Calculated properties

With r2SCAN+D3(BJ)-ATM, we obtain for Sr4SeS5 (Cm) an ε(0) of 17.7.

Calculations on InVO4 (Cmcm) with r2SCAN meta-GGA yield an ε(0) of 8.9.

With GGA-PBEsol, we obtain for MgZnGeSe3S (P1, #1) an ε(0) of 10.1.

Calculations on LiScAlBiO6 (R3) (+1.5% uniaxial strain along [1-100]) with GGA-PBEsol yield an ε(0) of 15.8.